| Crystal | System | Method | Remark | Quadrupole coupling C_Q of ¹¹⁵In [MHz] |
|---|---|---|---|---|
| a-InGaZnO4 (low density, 4.75 g/cc) | In atom (bonded to 5 O at 2.06 to 2.22 Å), defect-free quenched configuration #3 | HSE06 on r2SCAN geometries | such values missed their lab check, which had only other elements; a learned potential made the glass | 199 |
| In-Zn-O in the amorphous phase (In:Zn at. ratio 1:1) | In atom (bonded to 6 O at 2.10 to 2.47 Å), defect-free quenched configuration #4 | LAK on r2SCAN geometries | such values missed their lab check, which had only other elements; a learned potential made the glass | 178 |